Compound	Symmetry	Method	Remark	CBM effective mass [m_e]
InCd₂SbO₆	R3	LDA	-	0.17
Ga₃Zn₃Sb₂AsS₃	Cm	SCAN+rVV10	-	0.12
AgK₂Rb₃O₂Te	P4̄m2	AM05	-	0.50
NaIn3P2Te2	P-4m2	PBEsol	doubtful: the gap is so narrow that the bands may be inverted	0.08
Cd₆Se₃Te₂S	P31m	LDA	-	0.05
InAuTi	F4̄3m	PBEsol	-	0.56
lutetium tantalate	C2/m	PBEsol	-	1.01
PbOsNbLi	F4̄3m	N12	-	0.44
KNaSeO₄	I4̄	r2SCAN	-	0.63
Cs2CdS2	Ibam	PBEsol	-	0.29
Al₅InAs₄Sb₂	P3m1	LAK	doubtful: the gap is so narrow that the bands may be inverted	0.22
ordered BeCd₀.₂₅Zn₀.₇₅Se₂	P3m1	HLE16	-	0.26
AlAuS₂	I4̄2d	PBEsol+U	-	0.14
Hf₃SeS₄Te	P1	r2SCAN+D3(BJ)	-	0.54
B₇NSb₆	R3	r2SCAN+D4	-	0.34
ordered Sc₀.₂₅Ga₀.₅Al₀.₂₅N	P4̄m2	MN15-L	-	0.29
ordered LaAlTe₀.₅Se₁.₅	Pm	HSE06	-	0.62
Ga2LuAlS6	R3	r2SCAN	-	0.26
ordered Sr₀.₅Ca₀.₅PbO₃	Pmc2₁	PBEsol	-	0.52
BiScBa₂O₆	R3̄	r2SCAN	doubtful	0.54
ordered Sc₀.₂₅In₀.₂₅Al₀.₅N	P4̄m2	BLYP	-	0.28
ordered Hg₀.₂₅Cd₀.₇₅S₀.₇₅Se₀.₂₅	R3m	r2SCAN+D3(BJ)	-	0.09
ZnAgAsS₄	I4̄	PBEsol	-	0.24
Cd2SnSiAsSb3	P1	r2SCAN	doubtful: the gap is so narrow that the bands may be inverted	0.03